First-principles data

| compound | case | theory | remark | result |
|---|---|---|---|---|
| AlH3 adsorbed on Al/Co-terminated CoAl(110) | - | optB88-vdW//rev-vdW-DF2 | the same calculation in rev-vdW-DF2 missed its lab check | Ead (negative = bound) -3.43 eV; formation energy referenced to solid aluminum and H2 gas -2.22 eV |
| reorganized amorphous SiO2 surface with OH termination after HF adsorption to a coverage of 0.7 nm⁻² | periodic surface cell, 1.45 nm² in area | r²SCAN+rVV10 | a rebuilt layer, which a real surface needn't reach; one patch of a glass that a learned potential made | initial mean Bader charge of surface Si later bonded to 1 added F 3.35 e; mean Bader charge of surface Si bonded to 1 added F, after modification 3.37 e; average initial length of the Si–O back bonds left unbroken by the modification, for surface Si atoms that bond to 1 added F 1.655 Å; mean interatomic distance along intact Si–O back bonds in the modified surface, for surface Si binding 1 added F 1.631 Å |
| the reaction SiICH2CHCH2* → CH2CHCH2* + SiI* on Si-terminated NiSi2(111) | - | harmonic transition-state theory on RPBE//rev-vdW-DF2 | no saddle, as the path falls straight to the products | base-10 logarithm of the forward reaction rate constant in s⁻¹ at 200 °C 8.5; base-10 logarithm of the forward reaction rate constant in s⁻¹ at 300 °C 9.5; base-10 logarithm of the forward reaction rate constant in s⁻¹ at 400 °C 10.2; log10 kb (s⁻¹ per site, unit coverages) at 300 °C 11.9 |
| amorphous Si3N4 slab terminated by NH2 (4.3 nm⁻²) and NH (4.3 nm⁻²) | F atom (in F5Mo; bonded to Mo; F-Mo 1.92 Å) of reacted MoF6 (split into F5Mo (on N) and F (on Si)), coverage = 0.86/nm2 | r²SCAN ΔSCF on r²SCAN+rVV10 geometries | not checked against measurements; one small patch, and a learned potential made the glass; the surface is metastable, as it has a lower form; other products may be lower | initial-state contribution to the fluorine 1s chemical shift from fluorine bonded to molybdenum in MoF6 vapour -4.58 eV |